DFT results

tetragonal KLiTe (P4/nmm), -1% isotropic strain within the (001) plane by DFT (LDA) → calculated smallest direct gap 2.207 eV
HfS4Zr, isolated sheet, in-plane uniaxial ε = +3%, ⊥ shortest lattice translation, other dimensions kept constant by PBE0@PBE → calculated smallest direct gap 2.982 eV
TiSn2S3Se3 (P3m1), +2.4% biaxial strain in the (0001) plane by HSEsol (remark: doubtful: the step to a band edge, which was taken from another method's bands, may not hold here) → calculated smallest direct gap 1.022 eV
hexagonal HgPbSSe (P63mc) by HSE06@PBE → calculated smallest direct gap 1.368 eV